crystal; system; functional; remark; core-level W 4f7/2 binding energy (from the Fermi level, calibrated to one measured line) [eV]; core-level W 4f7/2 binding-energy shift (relative to the substrate's own line) [eV]
W(110) (clean surface); "surface W atom (bonded to 10 W, and to C of the adsorbate; level with the adsorbate-free surface's top heavy atom; one of 3 alike) beside reacted CF2 (split into CF (on W) and F (on W)), surface concentration Γ = 0.88 nm⁻²"; RPBE ΔSCF on r2SCAN+rVV10 geometries; "its lab check passed, but had no case like this; other products may be lower"; 31.18; -0.21